Simulation summary

SbS2 in C2/m; r2SCAN+D3(BJ); D_calc: 4.108 g/cc; avg. NN distance r_NN: 2.327 Å; cell parameter a: 10.88 Å; b-axis lattice constant: 3.882 Å; c lattice constant: 7.677 Å; angle β between the conventional lattice vectors a and c: 112.1 °
CdZrPbO5 in P-1; r2SCAN meta-GGA; D_calc: 7.330 g/cc; avg. NN distance r_NN: 2.102 Å; cell parameter a: 5.501 Å; b-axis lattice constant: 6.292 Å; c lattice constant: 7.591 Å; average nearest-neighbor distance at the 6-coordinate Cd site: 2.346 Å
Al4N3P in I-42m; r2SCAN meta-GGA; D_calc: 3.019 g/cc; avg. NN distance r_NN: 1.966 Å; cell parameter a: 4.690 Å; c lattice constant: 9.046 Å; average nearest-neighbor distance at the 4-coordinate Al site: 2.017 Å
PbHgSTe in Pmm2; r2SCAN meta-GGA; D_calc: 6.622 g/cc; avg. NN distance r_NN: 2.789 Å; cell parameter a: 4.507 Å; b-axis lattice constant: 4.794 Å; c lattice constant: 13.18 Å; average nearest-neighbor distance at the 4-coordinate Pb site: 2.922 Å
In7P2AsSb4 in R3m; r2SCAN meta-GGA; D_calc: 5.382 g/cc; avg. NN distance r_NN: 2.678 Å; cell parameter a: 4.462 Å; c lattice constant: 76.64 Å; average nearest-neighbor distance at the 4-coordinate In site: 2.737 Å
AgGa2SbTe2 in I-4m2; r2SCAN meta-GGA; D_calc: 5.722 g/cc; avg. NN distance r_NN: 2.678 Å; cell parameter a: 4.345 Å; c lattice constant: 19.19 Å; average nearest-neighbor distance at the 4-coordinate Sb site: 2.649 Å
Al2HfN2 in R-3m; r2SCAN+D3(BJ); D_calc: 7.705 g/cc; avg. NN distance r_NN: 2.042 Å; cell parameter a: 2.966 Å; c lattice constant: 22.10 Å; average nearest-neighbor distance at the 3-coordinate Al site: 1.972 Å
ScAl4Sb5 in I-4; DFT (PBEsol); D_calc: 4.168 g/cc; avg. NN distance r_NN: 2.686 Å; cell parameter a: 9.840 Å; c lattice constant: 6.269 Å; average distance d_avg from Sb to the 4 nearest atoms: 2.703 Å
Ag4Co in I4/m; r2SCAN meta-GGA; D_calc: 9.968 g/cc; avg. NN distance r_NN: 2.673 Å; cell parameter a: 7.503 Å; c lattice constant: 2.902 Å; average nearest-neighbor distance at the 2-coordinate Ag site: 2.673 Å
Zn4SSeTe2 in R3m; r2SCAN meta-GGA; D_calc: 5.258 g/cc; avg. NN distance r_NN: 2.472 Å; cell parameter a: 4.126 Å; c lattice constant: 40.34 Å; average nearest-neighbor distance at the 4-coordinate Zn site: 2.528 Å
Mg6Te5S in P31m; r2SCAN meta-GGA; D_calc: 3.577 g/cc; avg. NN distance r_NN: 2.654 Å; cell parameter a: 7.754 Å; c lattice constant: 7.273 Å; average distance d_avg from Te to the 4 nearest atoms: 2.793 Å; average distance d_avg from S to the 4 nearest atoms: 2.487 Å
Mg2CdZn3Te6 in P3m1; r2SCAN meta-GGA; D_calc: 4.951 g/cc; avg. NN distance r_NN: 2.709 Å; cell parameter a: 4.439 Å; c lattice constant: 22.07 Å; average nearest-neighbor distance at the 4-coordinate Te site: 2.733 Å
BaLaHf2O6 in P4/mmm; r2SCAN meta-GGA; D_calc: 8.481 g/cc; avg. NN distance r_NN: 2.232 Å; cell parameter a: 4.152 Å; c lattice constant: 8.281 Å; average nearest-neighbor distance at the 6-coordinate Hf site: 2.076 Å
ordered Al1.5Ga0.5O3 in Cm; r2SCAN meta-GGA; D_calc: 4.222 g/cc; avg. NN distance r_NN: 1.794 Å; cell parameter a: 11.95 Å; b-axis lattice constant: 2.950 Å; c lattice constant: 5.668 Å; angle β between the conventional lattice vectors a and c: 103.8 °
CdInBiTe in R3m; r2SCAN meta-GGA; D_calc: 6.326 g/cc; avg. NN distance r_NN: 2.881 Å; cell parameter a: 4.713 Å; c lattice constant: 23.09 Å; average nearest-neighbor distance at the 4-coordinate Bi site: 2.889 Å
MgSiSb2 in Pna21; r2SCAN meta-GGA; D_calc: 4.053 g/cc; avg. NN distance r_NN: 2.633 Å; cell parameter a: 7.497 Å; b-axis lattice constant: 8.956 Å; c lattice constant: 7.222 Å; average nearest-neighbor distance at the 2-coordinate Sb site: 2.590 Å